anti-PbCl2-type Rb2Te(010) surface, t_film = 5.5 Å by HISS -> EA 0.9 eV [experimental value: Rb2Te (phase not stated): electron affinity 0.5 eV]
Bi2In3Sr2 in C2/m by DFT (LDA) -> volume per atom 30 A^3/atom
antifluorite Mg2Ge in Fm-3m, Se substituting for Ge, 1 in 16 by DFT-HSE06 -> theoretical largest energy gap near the Fermi level 0.263 eV [experimental value: undoped Mg2Ge (Fm-3m): band gap 0.57 eV (0 K, indirect)]
IrMnSrP2(100) surface in I-4m2, t_film = 7.9 Å by BLYP -> magnetic moment per atom 0.4 μB per atom
PbMn2O6 in P-31m, Al substituting for Mn, 1 in 6 by rev-vdW-DF2 (remark: not the ground state; doubtful: it includes the strain energy of another functional's geometry) -> ΔE_sub -2.2 eV
Ir2TaScCa, (100)-oriented film, roughly 9 angstroms thick by DFT-PBEsol -> near-Fermi-level density of states (DOS, window half-width ≈ 0.2 eV) 0.864 states/eV per atom
Sn2NbHfS8 in Pm by MS-PBEl (remark: doubtful: it includes the strain energy of another functional's geometry) -> formation energy -0.7 eV/atom
CuIrLa2Mg4 in Amm2 by r2SCAN+D3(BJ) -> near-Fermi-level density of states (DOS, window half-width ≈ 0.4 eV) 0.559 states/eV per atom
Ga3Ag8Ba3 in P-1, neutral Ag vacancy (next to 4 Ag, 5 Ba and 1 Ga), calculated in a cell of 28 atoms by DFT-HSE06 -> near-Fermi-level density of states (DOS, window half-width ≈ 0.4 eV) 0.419 states/eV per atom
In3P2As(010) surface in Cc, t_film = 6.3 Å by MVS -> EA 4.5 eV
V2NbTa3C6 in P4mm by r2SCAN+SOC -> near-Fermi-level density of states (DOS, window half-width ≈ 0.4 eV) 0.439 states/eV per atom
GaCuPt4 in C2/m by DFT-HSE06 -> theoretical VBM–CBM gap 0.0 eV
RhCoF6(11-20) surface in R-3, t_film = 12.4 Å by DFT-PBEsol -> surface energy σ 0.8 J/m^2
In3Ga3SSe5, sheet by HSE12 -> VBM depth below vacuum 6.4 eV
In8RhCa2 in P4/mmm by DFT-r2SCAN -> length of lattice vector a 4.657 Å, cell length c 12.21 Å
AgLiCs2BrCl3 in Pmm2 by DFT-PBEsol -> formation energy -1.6 eV/atom
CoTa4Si in P4/mcc by HISS -> near-Fermi-level density of states (DOS, window half-width ≈ 0.4 eV) 0.479 states/eV per atom
Al5NiRh2Ru2(110) surface in P4mm, t_film = 4.2 Å by GAM -> vacuum work function 4.6 eV
CdZn3Pt4Hf4 in P-1 by DFT-PBEsol -> volume per atom 17 A^3/atom
Cu2AgNi2Co7 in Cm, neutral Ag-on-Ni antisite (next to 1 Ag, 7 Co, 3 Cu and 1 Ni), 36-atom supercell, referenced to the pure elements by DFT-r2SCAN -> ΔE_f 1.1 eV
SnTi2Ca2O8 in C2/m by vdW-DF2 (remark: doubtful: it includes the strain energy of another functional's geometry) -> formation energy -3.1 eV/atom
BiSnSe in P3m1, Pb replacing Bi (next to 3 Bi and 3 Se), 1/8 substitution by DFT-HSE06 -> theoretical energy separation between the highest filled and lowest empty states 0.000 eV
BiYLaTe in R3m by SCAN+rVV10 -> near-Fermi-level density of states (DOS, window half-width ≈ 0.2 eV) 0.425 states/eV per atom, avg. Fermi velocity v_F 6.333 10⁵ m/s
Al3CrLa3Ge2 in P31m, neutral Ge vacancy, calculated in a cell of 27 atoms by DFT-PBEsol -> near-Fermi-level density of states (DOS, window half-width ≈ 0.4 eV) 0.546 states/eV per atom, spin polarization ratio near the Fermi energy -4.34 %, total magnetization of the cell 8.074 μ_B, largest on-site spin moment 2.709 μ_B